DFT results

NaLuSe₂ [R3̄m] by strained cells' levels (r2SCAN, without spin-orbit coupling) => electron deformation potential 3.1 eV
MgO [Fm-3m], temperature: 300, carriers: electrons, doping: 19 by DFT-r2SCAN => electron deformation potential 8.1 eV, high-frequency dielectric constant used as input to AMSET 3.0, static relative permittivity supplied to AMSET 9.8, effective POP energy 89 meV, longitudinal elastic constant cl (input to AMSET) 347 GPa
CaAl2Si2-type BaMg₂As₂, temperature: 300, bands: hse06, carriers: electrons, doping: 19 by strained cells' levels (r2SCAN, without spin-orbit coupling) => electron deformation potential 2.7 eV
Ba3MgGeN4 [Pnna] by strained cells' levels (r2SCAN, without spin-orbit coupling) => electron deformation potential 1.7 eV
ZnAs₂N₄ [Fd3̄m], temperature: 300, bands: hse06, carriers: electrons, doping: 19 by strained cells' levels (r2SCAN, without spin-orbit coupling) => electron deformation potential 11.50 eV
BaMgBiCl [P4/nmm], temperature: 300, bands: hse06, carriers: electrons, doping: 19 by strained cells' levels (r2SCAN, without spin-orbit coupling) => electron deformation potential 2.4 eV
SrAgP [P63/mmc] by strained cells' levels (r2SCAN, without spin-orbit coupling) => electron deformation potential 3.2 eV
sulvanite-type Cu₃TaS₄ [P4̄3m], temperature: 300, bands: hse06, carriers: electrons, doping: 19 by strained cells' levels (r2SCAN, without spin-orbit coupling) => electron deformation potential 2.7 eV
TlScSe₂ [R3̄m], temperature: 600, bands: hse06, carriers: electrons, doping: 19 by strained cells' levels (r2SCAN, without spin-orbit coupling) => electron deformation potential 1.6 eV
SnSe₂ [P4₂/nmc], temperature: 300, bands: hse06, carriers: electrons, doping: 19 by strained cells' levels (r2SCAN, without spin-orbit coupling) => electron deformation potential 3.0 eV
Mg₂GeO₄ [P4₁22], temperature: 300, bands: hse06, carriers: electrons, doping: 19 by strained cells' levels (r2SCAN, without spin-orbit coupling) => electron deformation potential 6.7 eV